First-principles data

crystal & symmetry & theory & result \\
\hline
YSc$_{2}$InN$_{4}$ & I4/mmm & DFT (PBEsol) & elastic modulus C$_{33}$ 339.7 GPa; elastic modulus C$_{44}$ 126.2 GPa; Poisson's ratio from the Hill-averaged bulk and shear moduli 0.235; polycrystalline longitudinal sound velocity 7.752 km/s; polycrystalline shear wave velocity 4.562 km/s; Debye temperature (elastic) 650.6 K \\
MgB$_{2}$F$_{8}$ & P$\bar{3}$m1 & PBE+D3(BJ) & elastic modulus C$_{33}$ 19.37 GPa; elastic modulus C$_{44}$ 18.48 GPa; Poisson's ratio from the Hill-averaged bulk and shear moduli 0.198 \\
ZrSi$_{5}$N$_{8}$ & I$\bar{4}$ & GFN1-xTB (tight binding) & elastic modulus C$_{33}$ 241.9 GPa; elastic modulus C$_{44}$ 74.93 GPa; Poisson's ratio from the Hill-averaged bulk and shear moduli 0.361; polycrystalline longitudinal sound velocity 8.598 km/s; polycrystalline shear wave velocity 4.006 km/s; Debye temperature (elastic) 603.4 K \\
Hf2ZrSe6 & P-3m1 & PBE+D3(BJ) & elastic modulus C$_{33}$ 46.10 GPa; elastic modulus C$_{44}$ 14.44 GPa \\